r²SCAN+U gives cubic Ba2YCrO6 (Fm-3m) an elastic tensor component C11 of 175 GPa, an elastic tensor component C12 of 137 GPa and an elastic tensor component C44 of 73.8 GPa.
DFT (r2SCAN) predicts that Ni5Al (P-62m) has a nickel 3d density of states at the Fermi energy per eV per nickel atom of 1.11 and an aluminum 3p density of states at the Fermi energy per eV per aluminum atom of 0.24.
hybrid DFT (HSE06) predicts that orthorhombic Ag2ZnSeBr2 (Cmc21) has a calculated bandgap energy of 2.3 eV.
DFT (r2SCAN) predicts that tetragonal PtAg4Zn5 (P4/mmm) has an interband imaginary permittivity ε″ at 0.5 eV of 69, an interband imaginary permittivity ε″ at 0.75 eV of 24, an interband imaginary permittivity ε″ at 1 eV of 15, an interband imaginary permittivity ε″ at 1.25 eV of 10, an interband imaginary permittivity ε″ at 1.5 eV of 6.7 and an interband imaginary permittivity ε″ at 2 eV of 8.6.
DFT (r2SCAN) gives BaAlNpO6 (P312) an average atomic basin volume of barium from Bader analysis of 25.9 Å3, an average atomic basin volume of aluminum from Bader analysis of 3.2 Å3, an average atomic basin volume of neptunium from Bader analysis of 13.4 Å3 and an average atomic basin volume of oxygen from Bader analysis of 15.9 Å3.
DFT (r2SCAN) gives tetragonal Ti5NbSn2 (P-4m2) a magnitude of the spin contribution to the niobium magnetic moment in the presence of SOC of 0.16 Bohr magnetons and a total spin magnetic moment with spin-orbit coupling of 4.51 μB per formula unit.
DFT (r2SCAN) predicts that orthorhombic Nb2IrB2 (Immm) has a mean Bader effective charge QB of Nb of 1.33 e, a mean Bader effective charge QB of Ir of -1.23 e and a mean Bader effective charge QB of B of -0.71 e.
DFT (r2SCAN) predicts that monoclinic Ca4Al2Si2O11 (C2) has a bulk-to-shear modulus ratio of 1.73, a longitudinal sound velocity of 8.66 km/s, a sound velocity vT (shear mode) of 4.95 km/s, an average sound velocity of 5.50 km/s, a Debye temperature (ΘD) of 742 K and a κ_min of 2.1 W/m-K.
r²SCAN+rVV10 gives tetragonal CsAcTe4 (P4/nbm) an average atomic basin volume of cesium from Bader analysis of 41.2 Å3, an average atomic basin volume of actinium from Bader analysis of 26.6 Å3 and an average atomic basin volume of tellurium from Bader analysis of 43.5 Å3.
r²SCAN+U predicts that monoclinic Rb2PuF7 (C2/c) has a formation energy of -3.3 eV per atom.
r²SCAN+U+rVV10 predicts that trigonal Tl6MnI8 (P-31m) has a net magnetic moment μ of 0.3 μ_B/atom.
DFT (r2SCAN) gives the 193Ir Mössbauer spectrum of Ca2IrCdN (P4/mmm) an Ir isomer shift relative to Ir metal of 1.12 mm/s.
DFT (r2SCAN) predicts that tetragonal ScCoGe (P4/nmm) has a CIELAB lightness L* of 73, a redness (a*) of 0.00, a CIELAB b* of 1 and a chroma (C*ab) of 1.
r²SCAN+rVV10 predicts that CmPoCl (Pnma) has a calculated bandgap energy of 1.1 eV.
r²SCAN+rVV10 predicts that Ba7InSb2O2 (I4/mmm) has a barium 5d density of states at the Fermi energy per eV per barium atom of 0.10, an indium 5s density of states at the Fermi energy per eV per indium atom of 0.004, an indium 5p density of states at the Fermi energy per eV per indium atom of 0.54, an antimony 5s density of states at the Fermi energy per eV per antimony atom of 0.002, an antimony 5p density of states at the Fermi energy per eV per antimony atom of 0.028 and an oxygen 2p density of states at the Fermi energy per eV per oxygen atom of 0.001.
r²SCAN+rVV10 gives tetragonal C24H20N4 (I-42m) a bulk-to-shear modulus ratio of 2.16, a longitudinal sound velocity of 4.03 km/s, a sound velocity vT (shear mode) of 2.15 km/s, an average sound velocity of 2.40 km/s, a Debye temperature (ΘD) of 343 K and a κ_min of 1.1 W/m-K.
DFT (r2SCAN) predicts that orthorhombic Ti2O (Cmcm) has a reflectance at a wavelength of 450 nm of 53 %, a reflectance at a wavelength of 550 nm of 53 %, a reflectance at a wavelength of 633 nm of 55 % and a reflectance at a wavelength of 650 nm of 55 %.
r²SCAN+rVV10 predicts that triclinic RbKSnS3 (P-1) has an energy above the hull (EAH) of 0.0 meV per atom, an E_coh of 3.52 eV per atom, a theoretical density of 3.06 g/cc and an E_form (SOC) of -1.111 eV per atom.
r²SCAN+U gives triclinic MnMoF6 (P-1) a maximum sphere-projected spin moment of 4.21 Bohr magnetons.
r²SCAN+rVV10 gives tetragonal La2MgN2I2 (I4/mmm) a formation energy of -1.6 eV per atom.
r²SCAN+rVV10 gives trigonal Ba2CdZnO2Te2 (P3m1) a cell volume per atom of 27 Å3/atom.
DFT (r2SCAN) predicts that tetragonal Fe3Rh (P4/mmm) has a cell volume per atom of 13 Å3/atom.
r²SCAN+rVV10 gives rhombohedral Ta3CSe3 (R-3) a volume-normalized absorption cross section of a small nanosphere in water (400–700 nm) of 12 μm²/μm³ and a volume-normalized absorption cross section of a small nanosphere in water (700–1350 nm) of 4.1 μm²/μm³.
DFT (r2SCAN) predicts that tetragonal Sr2MnPt4Si3 (P-4m2) has a maximum sphere-projected spin moment of 3.89 Bohr magnetons.
DFT (r2SCAN) gives orthorhombic ScFe4Ge6 (Fmm2) a cell volume per atom of 15 Å3/atom.
DFT (r2SCAN) predicts that CaRhAs (P213) has a reflectance trough wavelength of 490 nm and a R at the reflectance dip of 43 %.
DFT (r2SCAN) gives hexagonal LiZnSb (P63mc) an average atomic basin volume of lithium from Bader analysis of 4.0 Å3, an average atomic basin volume of zinc from Bader analysis of 18.6 Å3 and an average atomic basin volume of antimony from Bader analysis of 38.0 Å3.
DFT (r2SCAN) predicts that Sr3Ni6Sb4P2 (Immm) has a strontium 4d density of states at the Fermi energy per eV per strontium atom of 0.40, a nickel 3d density of states at the Fermi energy per eV per nickel atom of 0.79, an antimony 5s density of states at the Fermi energy per eV per antimony atom of 0.048, an antimony 5p density of states at the Fermi energy per eV per antimony atom of 0.52 and a phosphorus 3p density of states at the Fermi energy per eV per phosphorus atom of 0.32.
r²SCAN+rVV10 gives rhombohedral AgGaTe2 (R3m) a minimum gallium–tellurium bond distance d_min of 2.53 Å and a minimum silver–tellurium bond distance d_min of 2.69 Å.
r²SCAN+U gives Zn3Mn9O16 (P-4m2) an ab-plane effective electron mass of 1.0 m0 and an electron effective mass me* along the c direction of 4.2 m0.
r²SCAN+U+rVV10 gives trigonal Cs3KMn2Br9 (P-3m1) a magnetization of 0.21 T and a spin polarisation P(EF) of 100 %.
r²SCAN+rVV10 predicts that orthorhombic Ca3Pd4Bi8 (Pbam) has a calcium 3d density of states at the Fermi energy per eV per calcium atom of 0.22, a palladium 4d density of states at the Fermi energy per eV per palladium atom of 0.22, a bismuth 6s density of states at the Fermi energy per eV per bismuth atom of 0.036 and a bismuth 6p density of states at the Fermi energy per eV per bismuth atom of 0.43.